With PBEsol, we obtain for FeCo8 (I4/mmm) (-1.6% uniaxial strain along [100]) a volume per atom of 10 A^3/atom. Calculations on AgHg2InS4 (Pmn21) with r2SCAN yield a ρ$_{calc}$ of 6.160 g/cm3, a mean NN distance of 2.511 Å, a cell length a of 8.335 Å, a b of 7.161 Å, a c-axis lattice parameter of 6.793 Å and an average Ag-site bond length (4 nearest neighbors) of 2.556 Å. Calculations on HfPdCdAl (F-43m) with LDA yield a volume per atom of 17 A^3/atom. Calculations on orthorhombic Ti$_{5}$CrMn$_{6}$ (Immm, No. 71) (at 2.5 gigapascals) with r2SCAN yield a volume per atom of 12 A^3/atom. Calculations on a two-dimensional (2D) nanosheet of ordered Sn$_{0.5}$Ge$_{0.5}$O$_{2}$ with r2SCAN yield a VBM depth below vacuum of 8.8 eV. Calculations on orthorhombic AlB$_{5}$N$_{3}$Sb$_{3}$ (Amm2, No. 38) with rev-vdW-DF2 yield a volume per atom of 15 A^3/atom. Calculations on SbB2NAs2 (Imm2) (at 1 GPa) with rev-vdW-DF2 yield a density of states within about 0.2 eV of the Fermi energy of 0.245 states/eV per atom. With PBEsol, we obtain for hexagonal Pd$_{2}$Si (P6$_{3}$/mmc, No. 194) (at 20 gigapascals) a density of states within about 0.2 eV of the Fermi energy of 0.393 states/eV per atom. Calculations on monoclinic Ba$_{2}$La$_{2}$Cu$_{2}$Se$_{3}$S$_{3}$ (Pm, No. 6) (+4.5% biaxial strain parallel to (001), zero out-of-plane strain) with r2SCAN yield a conduction-band effective mass of 0.63 m0. With GW (G0W0 from r2SCAN), we obtain for C5H5Br2N (Pca21) (at 4.5 GPa) a calculated bandgap of 4.4 eV. Calculations on Sr2Pd3ZnGe4 (P-4m2) (+0.5% uniaxial strain along [001]) with r2SCAN yield a density of states within about 0.2 eV of the Fermi energy of 0.425 states/eV per atom, an elastic strain energy of 0.168 meV/atom and an applied uniaxial stress (σ > 0 for tension) of 0.340 GPa. With r2SCAN, we obtain for cubic SrAlBr$_{6}$ (Fm$\bar{3}$m, No. 225) a density of states within about 0.2 eV of the Fermi energy of 1.144 states/eV per atom.